DFT results

ThCu2P2 (0001) grown on SnSe2 (0001) was studied in r²SCAN+rVV10, where its work of separation equals 0.978 J/m², its shortest distance across equals 2.44 Å and its interface dipole equals -0.964 eV.

MgF2 (100) grown on Bi2Te3 (0001) was studied in r²SCAN+rVV10, where its work of separation equals 0.168 J/m², its shortest distance across equals 3.19 Å and its interface dipole equals -0.0177 eV.

Al (100)/AgScSe2 (10-12) was studied in r²SCAN+rVV10 with HSE06 band edges (remark: this method failed a lab check: a barrier's change between two metals on one substrate), where its electron barrier equals 0.487 eV and its hole barrier equals 0.863 eV.

PtP2 (110) grown on ScVO4 (101) was studied in r²SCAN+rVV10, where its work of separation equals 0.608 J/m², its shortest distance across equals 1.68 Å and its interface dipole equals 1.06 eV.

InGaP2 (100) [zincblende (110)] grown on Na2Se (110) was studied in r²SCAN+rVV10, where its work of separation equals 0.589 J/m², its shortest distance across equals 2.75 Å and its interface dipole equals 1.39 eV.

zirconium monoboride (ZrB) (space group R-3m) was studied in DFT (r2SCAN), where its bulk modulus equals 157 GPa.

Within a dielectric-dependent hybrid+SOC, the interface of Ca0.5Sr0.5SnO3 with YIn0.75Ga0.25O3 grown on PbSnO3(001) (remark: this method failed a lab check: barrier for electrons) is found to have an electron barrier from the first layer into the second of 1.32 eV.

Within r²SCAN+rVV10, BiTeBr/SnSe2 bilayer is found to have a binding energy of 10.6 meV/Å², a spacing of 3.48 Å and an interface dipole of -0.00829 eV.

Within r²SCAN+rVV10, BaSiO3 (001) grown on Al4CO4 (010) is found to have a work of separation of 0.813 J/m², a shortest distance across of 1.89 Å and an interface dipole of -2.69 eV.

Within r²SCAN+rVV10, In (001) grown on ThTe (110) is found to have a work of separation of 1.50 J/m², a shortest distance across of 3.29 Å and a contact potential of 1.36 eV.

R3m MoS2(0001) on I4/mmm BaO2(001) was studied in r²SCAN+rVV10, where its work of separation equals 0.407 J/m², its shortest distance across equals 3.00 Å and its interface dipole equals 0.304 eV.

Within r²SCAN+rVV10, PtSi (100) grown on NiMnSb (111), coincidence cell 2 is found to have a work of separation of 3.59 J/m², a shortest distance across of 2.17 Å and a contact potential of 0.959 eV.

P-3m1 PtTe2(0001) on Fm-3m Au(111) was studied in r²SCAN+rVV10, where its work of separation equals 1.07 J/m², its shortest distance across equals 2.74 Å and its contact potential equals -0.772 eV.

Within r²SCAN+rVV10 with HSE06 band edges, RhSi (100)/hexagonal GaN (10-10) (remark: this method failed a lab check: a barrier's change between two metals on one substrate) is found to have an electron barrier of 1.00 eV and a hole barrier of 2.20 eV.

CuGaS2 (110) grown on NaTmS2 (10-14) was studied in r²SCAN+rVV10, where its work of separation equals 0.737 J/m², its shortest distance across equals 2.35 Å and its interface dipole equals 1.59 eV.

Within r²SCAN+rVV10, MoTe2/W0.75Mo0.25Se2 bilayer is found to have a binding energy of 17.2 meV/Å², a spacing of 3.73 Å and an interface dipole of -0.0298 eV.

LaBi (100)/LuN (100), coincidence cell 2 was studied in r²SCAN+rVV10 with HSE06 band edges (remark: this method failed a lab check: a barrier's change between two metals on one substrate), where its electron barrier equals 0.228 eV and its hole barrier equals 0.836 eV.

LaOCl/MoTe2 bilayer was studied in HSE06 with r²SCAN's spin-orbit shift, where its calculated lower sheet's gap equals 1.37 eV and its calculated upper sheet's gap equals 5.90 eV.

La2ZrO5 (space group Pnma) was studied in DFT (r2SCAN), where its energy of formation equals -3.7 eV/atom.

Within r²SCAN+rVV10, La2GeI2 (0001) grown on As2Te3 (001) is found to have a work of separation of 0.222 J/m², a shortest distance across of 3.61 Å and an interface dipole of -0.0970 eV.

Lu4Mg3O9 (space group R32) was studied in DFT (r2SCAN), where its density equals 7.30 g/cm³, its energy above competing phases equals 232 meV/atom and its cohesive energy equals 6.30 eV/atom.

PbTa in contact with a-Al2O3 was studied in DFT (r2SCAN) (remark: a learned potential made the glass), where its work function of the parted electrode equals 4.16 eV and its unrelaxed work of separation equals 0.232 J/m².

Fd-3m LiGa(110) on Pbcn AlTaO4(010) was studied in r²SCAN+rVV10 with HSE06 band edges (remark: this method failed a lab check: a barrier's change between two metals on one substrate), where its electron barrier equals 0.919 eV and its hole barrier equals 4.06 eV.

Within r²SCAN+rVV10 with HSE06 band edges, P42/ncm AuBr(001) on I-42d CuInSe2(110) is found to have a valence offset (film less substrate) of -0.293 eV and a conduction offset (film less substrate) of 1.47 eV.